Calculated properties

## Mg-doped wurtzite ZnS with Mg on 25% of cation sites, zero stress, one Zn36Mg12S48 special quasirandom structure (SQS), single-domain
r²SCAN+rVV10 results
clamped-ion piezoelectric constant e33: -0.63 C m⁻²
internal-strain term of e33: 0.97 C m⁻²
C33 (clamped-ion): 170 GPa

## polar orthorhombic Hf0.5Zr0.5O2 doped with 3.12% Mg (cation-site basis) with both compensating (1.56%) and uncompensated (1.56%) vacancies on the O sites, mechanically free, single Zr16Hf15MgO62 SQS, monodomain, long axis as 1, polarization as 3, sign of P taken from the fluorite reference
r²SCAN+rVV10 results
clamped-ion piezoelectric constant e33: 0.61 C m⁻²
internal-strain term of e33: -1.84 C m⁻²
C33 (clamped-ion): 431 GPa

## (Be, Si)-codoped w-GaN with Be on 4.17% and Si on 4.17% of cation sites, zero stress, one Ga44Be2Si2N48 special quasirandom structure (SQS), single-domain
r²SCAN+rVV10 results
clamped-ion piezoelectric constant e33: -0.86 C m⁻²
internal-strain term of e33: 1.61 C m⁻²
C33 (clamped-ion): 476 GPa